Calculations on W2Ru6SiGe3 [I4mm, no. 107] with DFT (PBEsol) yield an enthalpy of formation of -0.3 eV per atom.